## monoclinic Zr8Al4Fe3YCa12Si4O48 [#5]
r²SCAN+U results
elastic shear modulus: 64 GPa
Young's modulus: 165 GPa

## orthorhombic IrVHf [#74]
DFT (r2SCAN) results
mass per unit volume: 14.52 g/cm^3
energy relative to the most stable decomposition products: -6 meV per atom
E_coh: 6.84 eV per atom
electronic DOS g(E_F): 0.58 per eV per atom

## Mn5Os3 [Cmmm]
DFT (r2SCAN) results
bulk modulus B: 186 GPa

## rhombohedral ordered Ga0.2Al0.8Sb [#160]
r²SCAN+rVV10 results
mass per unit volume: 4.50 g/cm^3
energy relative to the most stable decomposition products: 1 meV per atom
E_coh: 3.43 eV per atom